Computed values

4H-zinc sulfide, P63mc starting geometry (form 2) by PBE (remark: doubtful: it includes the strain energy of another functional's geometry) → E − E(P63mc, form 1) 0.59 meV/atom
2H-silicon carbide [#186], input structure: wurtzite (B4) by WC (remark: doubtful: it includes the strain energy of another functional's geometry) → E − E(P63mc, form 1) 3.46 meV/atom